| crystal | symmetry | method | atomic volume [A^3/atom] |
|---|---|---|---|
| Mg3PdAg2 | P4/mmm | DFT (r2SCAN) | 17.3 |
| AgSb2 | P-3m1 | r2SCAN+rVV10 | 25.2 |